Calculated properties

2-atom Ru nucleus on H-terminated Si(110) (1 H per top Si), lowest-energy structure found, surface reactions included
functional: HSE06+D3(BJ)//r²SCAN+rVV10
remark: the same calculation in r2SCAN+rVV10 missed its lab check; it reacts with the surface, and a lower structure may well be missing
cluster binding energy per atom vs. separated adatoms on the surface (positive = bound): 0.58 eV
E_b = (E_slab + n E_atom − E_cluster/slab)/n: 4.56 eV

Ta cluster with 3 atoms on Cu(111), lowest-lying isomer found, unreacted with the support
functional: r²SCAN+rVV10
remark: this method missed its lab check; rests on an intact structure that is metastable against reacting with the surface
cluster binding energy per atom vs. separated adatoms on the surface (positive = bound): 1.83 eV
detachment energy of one atom to an isolated adatom: 3.18 eV
per-atom energy with the bulk metal as zero: 2.39 eV
E_b = (E_slab + n E_atom − E_cluster/slab)/n: 5.91 eV